Computed values

Calculations on Rb₂TiWN₄ [I-4, tetragonal] with PBEsol yield a hole eff. mass (directional harmonic avg.) of 0.676 m_e. With r²SCAN, we obtain for cubic BaTiO₃ [Pm-3m, cubic] ((001) in-plane biaxial strain of -2.4%, no out-of-plane cell relaxation) (remark: doubtful) a hole eff. mass (directional harmonic avg.) of 1.170 m_e and an energy difference ΔE with respect to the unstrained lattice of 22.30 meV atom⁻¹.